compound & case & theory & remark & result \\
\hline
amorphous SiO$_{2}$ with 4.1 OH per 100 Å² of surface & reaction O-H* + MoO2Cl2 → O-MoO2Cl* + HCl at a full inhibitor layer of butanoic acid (bound by nPrCOOH + OH* → C4H7O2* + H2O; 3.4 per nm²), less one molecule per cell,, in-plane cell area 1.45 nm² & r²SCAN+rVV10 & one patch of a glass that a learned potential made; the slab has a lower form & reacting H-Cl distance at the transition state 1.44 angstrom; reacting Mo-O distance at the transition state 2.06 angstrom; reacting O-H distance at the transition state 1.36 angstrom; reacting Mo-Cl distance at the transition state 2.84 angstrom \\
gaseous SiHF3 & - & PBE0-D3(BJ) & - & electric dipole moment 1.34 D; highest occupied molecular orbital eigenvalue, ε$_{HOMO}$ -11.26 eV; calculated E$_{gap}$ (HOMO-LUMO) 11.25 eV; E$_{ZPE}$ 47.0 kJ mol⁻¹; S°_298 278 J/(mol K); harmonic frequency of the strongest IR band 992 cm^-1 \\
the gas-phase dissociative ionization e⁻ + (SiMe2O)3 → C6H17O3Si3 (SMILES [CH2][Si]1(C)O[Si](C)(C)O[Si](C)(C)O1) + H⁺ + 2 e⁻ & parent molecule: hexamethylcyclotrisiloxane & ωB97M-V//ωB97X-D3(BJ) & not checked against measurements & E$_{th}$ (thermochemical, 0 K) 17.80 eV \\
α-alumina & Br substitutional on O, overall spin moment 0 μB when the defect charge is +1, 1 μB when it is 0 & HISS & one charge is never the lowest (negative U) & offset ΔQ of the potential energy curve minima for charge states +1 and 0 6.13 amu^½ Å; largest shift in atomic position between the relaxed +1 and 0 charge states 0.95 angstrom \\
gaseous GeF4(PH3) & - & PBE0-D3(BJ) & - & Ge-F bond distance, center to ligand 1.711 angstrom; Ge-P bond distance, center to ligand 2.717 angstrom; IAO partial charge of the central Ge atom 1.89 e; q$_{Bader}$(Ge), central atom 2.66 e \\
gas-phase dissociative electron attachment e⁻ + Al(allyl)2 → Al(allyl) + allyl⁻ & - & r²SCAN-D4//ωB97X-D3(BJ) & not checked against measurements & E$_{th}$ (thermochemical, 0 K) 0.92 eV \\
cation-deficient wurtzite ZnO with 4.17% of cation sites vacant to compensate La on 8.33% of cation sites & fully relaxed, single Zn$_{42}$La$_{4}$O$_{48}$ SQS & DFT (LDA) & not checked against measurements & a lattice parameter 3.204 angstrom; lattice parameter c 5.242 angstrom \\
atomic C on the Ru(10-10) surface & 1.4 C atoms/nm², most stable site & r²SCAN+rVV10 on rescaled rev-vdW-DF2 geometries & the same calculation in rev-vdW-DF2 missed its lab check on pure metals & ΔE$_{ads}$(C) vs. CH$_{4}$(g) − 2 H$_{2}$(g) (< 0 exothermic) 1.59 eV \\
amorphous oxide with a metal composition of In:Ga:Zn = 1:3:2 & In atom (bonded to 5 O and 1 H; to 6 O without the defect; 2.04 Å from the defect) at an O vacancy holding one H (charge +1; as H on metal; the missing O was bonded to 2 In and 1 Ga; nearest metals Ga at 1.8 Å, In at 2.1 Å, In at 2.2 Å, Ga at 3.1 Å and Ga at 3.2 Å) & HSE06 on r²SCAN geometries & such values missed their lab check, which had only other elements; a learned potential made the glass; the sign means little, as η is near 1 & ¹¹⁵In nuclear quadrupole coupling constant (C_Q) 132 MHz \\
gas-phase dissociation CuCl(NCMe) → CuCl + MeCN & NCMe: acetonitrile & B2GP-PLYP-D3(BJ)//ωB97X-D3(BJ) & not checked against measurements & ΔE$_{diss}$(0 K) 1.90 eV \\
planar-constrained hexagonal h-GaN with 6.25% of the cations replaced by Zn and 2.08% by Mo & fully relaxed, single Ga$_{44}$Zn$_{3}$MoN$_{48}$ SQS & r²SCAN+rVV10 & not checked against measurements & a lattice parameter 3.307 angstrom; lattice parameter c 4.719 angstrom \\
gas-phase oxidative addition MoCp(CO)(NO) + H2O → MoHCp(OH)(CO)(NO) & - & ωB97M-V//ωB97X-D3(BJ) (ωB97X-V for some structures) & this method missed its lab check on transition metals' reaction enthalpies & ΔH$_{rxn}$ at 298 K -73.8 kJ mol⁻¹; reaction Gibbs energy Δ$_{r}$G at 100 °C and 1 bar -17.4 kJ mol⁻¹; reaction Gibbs energy Δ$_{r}$G at 200 °C and 1 bar -2.2 kJ mol⁻¹; reaction Gibbs energy Δ$_{r}$G at 300 °C and 1 bar 12.7 kJ mol⁻¹; reaction Gibbs energy Δ$_{r}$G at 400 °C and 1 bar 27.5 kJ mol⁻¹ \\
atomic S adsorbed on amorphous HfO2 with 6.7 OH per nm² & coverage 0.84 per nm² & r²SCAN+rVV10 & one small patch, and a learned potential made the glass; a bond of the surface opens & shortest interfacial S-O bond, adsorbate S to substrate O 1.74 angstrom \\
aqueous equilibrium [Mg(H2O)6]²⁺ + C2H4O7P2⁴⁻ ⇌ [Mg(C2H4O7P2)(H2O)4]²⁻ + 2 H2O & ligand, in any protonation state: 1-hydroxyethane-1,1-diphosphonate & ωB97M-V/C-PCM//B3LYP-D4 with no outer waters & the same calculation in ωB97M-V/SMD missed its lab check & log10 K$_{assoc}$ at T = 25 °C 39.7 \\
germanium (space group Fd-3m) with a substitutional boron concentration of 1.4×10²¹ atoms/cm³ (3.12 at.%) & periodically repeated neutral dopants, lattice constants fixed at the undoped r2SCAN values, no SOC, L-point conduction band edge & HSE06 on r²SCAN geometries & not checked against measurements & E$_{F}$ depth below E$_{V}$ (undoped host in the RBA, same hole density p) 0.489 eV; Fermi-level DOS of the undoped crystal in the rigid-band approximation (RBA) at the same hole density p 4.7e+21 per eV per cm³ \\
bare anatase TiO2(101) & etch step *Ti + *OH + HCl(g) → *Ti-Cl + H2O(g) (HCl turning OH into H2O; once the site has reacted with 1 HCl), 1.16 nm² cell & r²SCAN+rVV10 & not checked against measurements; the barrier may be largely the molecule's release from another site & E(TS) − E(adsorbed state) 0.55 eV; energy of the TS referenced to the separated reactants -0.19 eV; reverse reaction barrier with the products still adsorbed 0.51 eV; overall barrier height with desorption, max(E$_{j}$ − E$_{i}$) for state j after state i 0.80 eV \\
CF$_{2}$/W(110), clean surface & adsorbed without dissociation, 0.88/nm² & r²SCAN+rVV10 & at best metastable, as a reacted form is lower in r2SCAN+rVV10 & shortest interfacial C-W bond, adsorbate C to substrate W 2.04 angstrom; shortest interfacial F-W bond, adsorbate F to substrate W 2.39 angstrom; largest change in C-F bond length on adsorption 0.106 angstrom \\
one In atom on free-standing graphene with a divacancy rebuilt as three pentagons and three heptagons & at the transition state for passing through & r²SCAN+rVV10 & the spin state depends on the k-mesh & local magnetic moment on the In atom from Hirshfeld partitioning 0.03 Bohr magnetons; N↑ − N↓ 0.92 Bohr magnetons \\
dimer-reconstructed Si(100)-(2×1) surface with each dimer atom capped by one H & etch step (*Ge)2(*GeH)SiH + H2O2(g) → (*Ge)(*GeH)SiH(OH) + *Ge(OH) (H2O2 breaking the Si-Ge back bond; Ge in place of three of the site's Si neighbours), 1.18 nm² slab cell & r²SCAN+rVV10 & - & d_Si-O (new bond, product) 1.68 angstrom; d_Ge-O (new bond, product) 1.91 angstrom \\
fourth transition state in the aqueous cleavage of the Si-N bond of Si(NHSiH3)(NH2)2-NHSiH3 (a cluster model of silicon nitride) by acid hydrolysis with H3O⁺ & 3 further explicit waters, etchant at 1 mol/L, associative path; at this point: H transfer & ωB97M-V/SMD//B3LYP-D4 & - & Si(central)–N(leaving) Wiberg index 0.62; intrinsic atomic orbital (IAO) charge on the Si center 1.72 e; leaving-nitrogen IAO charge -1.08 e \\
fcc-Rh bicrystal with interstitial O at the asymmetric Σ27 (1 $\bar{4}$ 1)/($\bar{1}$1 $\bar{4}$ 5) interface, 35.4° misorientation & stability rank 75 (of 146 sites, from the most stable down) by ML interatomic potential, 1.09 solute atoms per nm² of area & RPBE & not checked against measurements & segregation energy, E$_{seg}$ = E(segregated) − E(most stable site in bulk Rh) -0.75 eV \\
two-atom system of uncharged C and Hg in free space & lowest state found, referenced to the free atoms & scalar-relativistic CCSD(T) & not checked against measurements & interatomic potential energy U(r) at r = 0.5 Å 774.1 eV; interatomic potential energy U(r) at r = 0.6 Å 436.3 eV; interatomic potential energy U(r) at r = 0.7 Å 250.3 eV; interatomic potential energy U(r) at r = 0.8 Å 147.4 eV; interatomic potential energy U(r) at r = 0.9 Å 89.27 eV; interatomic potential energy U(r) at r = 1 Å 55.28 eV \\
Al(C$_{2}$H$_{5}$)$_{2}$Cl on Al/Co-terminated CoAl(110) & - & RPBE//rev-vdW-DF2 & the same calculation in rev-vdW-DF2 missed its lab check & E$_{ad}$ (negative = bound) -0.40 eV; formation energy ΔE$_{f}$ with respect to solid aluminum and gaseous CH$_{4}$, HCl and H$_{2}$ 1.74 eV \\
β-silicon nitride & Nb substitutional on Si, minimum-energy configuration at every charge state & DD-r²SCAN & the supercell may bias an open shell's anisotropy; not checked against measurements & linear strain dependence of the formation energy under in-plane biaxial tension on (001), defect charge -1, Fermi level pinned at the valence band edge -250 meV/%; lowest slope of formation energy vs. tensile strain among defect orientations, uniaxial stress along [100], charge -1, Fermi level at the valence band maximum -172 meV/%; max ∂E$_{form}$/∂ε for [100] uniaxial stress, tension positive, maximum taken over orientations, charge state q = -1, ε$_{F}$ = VBM -18 meV/% \\
amorphous In-Ga-Zn oxide (In:Ga:Zn = 4:2:3) & O atom (bonded to 1 In, 1 Ga and 2 Zn at 1.84 to 2.28 Å), defect-free, quenched sample 1 & HSE06 on r²SCAN geometries & such values missed their lab check; a learned potential made the glass & ¹⁷O quadrupole coupling C_Q (eQV_zz/h) 4.33 MHz \\
regular O atom near the interface of HfO2/SiO2 on Si(001) & 2.2 Å into the amorphous SiO2 from interface 4, the lower (001) face of Si against SiO2, total charge +1, reaction: H in a bond of the channel → H on the interface's O & r²SCAN + harmonic transition-state theory & one path at one site in one model; only H's modes are counted; no tunnelling; not checked against measurements & factor by which the forward reaction is faster with hydrogen than with deuterium at 125 °C 2.4; factor by which the forward reaction is faster with hydrogen than with deuterium at 400 °C 1.8; deuterium kinetic isotope effect (k$_{H}$/k$_{D}$) for the backward reaction at 125 °C 5.3; deuterium kinetic isotope effect (k$_{H}$/k$_{D}$) for the backward reaction at 400 °C 2.7 \\
reaction Ti(N(CH3)2)Cp(NH)* → Ti(HN(CH3)2)CpN* on N/Ti-terminated TiN(100) & - & harmonic transition-state theory on optB88-vdW//rev-vdW-DF2 & the same calculation in rev-vdW-DF2 missed its lab check on barriers; further bonds break past the saddle & log10 of the forward rate coefficient in s⁻¹ at 200 °C -11.3; log10 of the forward rate coefficient in s⁻¹ at 300 °C -7.0; log10 of the forward rate coefficient in s⁻¹ at 400 °C -4.0; lg(k$_{rev}$/s⁻¹) at 300 °C 6.6 \\
reaction HfCp(NH)* → HfCpN* + H* on Hf/N-terminated HfN(100) & - & harmonic transition-state theory on RPBE//rev-vdW-DF2 & the program warned about an electronic state; the barrier may be too low, as DFT didn't follow the whole path & log10 of the forward rate coefficient in s⁻¹ at 200 °C 2.3; log10 of the forward rate coefficient in s⁻¹ at 300 °C 4.1; log10 of the forward rate coefficient in s⁻¹ at 400 °C 5.3; log10 of the reverse rate constant in s⁻¹ at 300 °C, per site at unit coverages 6.9 \\
hydrogenated amorphous silicon carbonitride (SiCN:H) with 39% H (modelled as Si36N22C28H54) & one triplet O2 molecule, at one cell's lowest site, centred 2.69 Å from the nearest atom of the undisturbed glass, closest contact O to H 2.53 Å, at rest & r²SCAN+rVV10 & the glass is a bond-switching model; the search can miss sites where the gas takes an electron or reacts & q$_{Bader}$(molecule) -0.04 e; integrated spin density on the molecule divided by the free-molecule value 0.99; length of the intramolecular bond (r$_{intra}$) 1.226 angstrom; max. atomic displ. (host atoms) 0.08 angstrom; glass strain energy 0.00 eV \\
NH(a) → H(a) + N(a) dissociation step on the Si-terminated Mo$_{3}$Si(110) facet & - & r²SCAN+rVV10//rev-vdW-DF2 & the same calculation in rev-vdW-DF2 missed its lab check & activation energy (E$_{a}$) relative to the adsorbed reactant state 1.51 eV \\
Co (0001), bare & reaction Hf(NMe2)4 → Hf(NMe2)3* + NMe2* (Hf(NMe2)4 = tetrakis(dimethylamido)hafnium) at a full inhibitor layer of butanethiol (bound by BuSH → C4H9S* + ½ H2; 6.1 per nm²), surface cell area 1.47 nm², p = 10 Pa & transition-state theory on r²SCAN+rVV10 & not checked against measurements; a structure isn't fully relaxed; a surface atom is drawn up, over an unknown barrier; an inhibitor lifts off the surface, over an unknown barrier; from a constrained structure, not a true saddle; includes a rearrangement of the surface; the final products' energy is unknown; the inhibitors move aside, over an unknown barrier; with estimated vibrations & common logarithm of the net per-site reaction rate in s⁻¹ at 150 °C, competition from other reactions ignored -53.3; common logarithm of the net per-site reaction rate in s⁻¹ at 250 °C, competition from other reactions ignored -44.2; common logarithm of the net per-site reaction rate in s⁻¹ at 350 °C, competition from other reactions ignored -37.9 \\
SnO$_{2}$ (rutile, P4₂/mnm, clean (110) surface) & ligand transfer O* + SO2Cl2 → O-SO2Cl* + Cl*, which hands Cl to a top Sn atom (originally bonded to 5 O), 1.29 nm² slab cell & ωB97M-V//r²SCAN+rVV10 & not checked against measurements; a higher saddle may lie on the way; sensitive to the slab's thickness; the barrier may be largely the molecule's release from another site & E(TS) − E(adsorbed state) 1.63 eV; energy of the TS referenced to the separated reactants 0.20 eV; reverse activation energy 2.94 eV; max_(i<j) (E$_{j}$ − E$_{i}$) along the reaction path 1.63 eV \\